Calculated properties

PbZrO4 in P2/c, #13
functional: DD-r²SCANH with spin-orbit coupling
theoretical band gap: 3.81 eV

Tl3NbSe4 in I-43m, #217, (411) surface plane
functional: r²SCAN
surface energy: 0.20 J/m²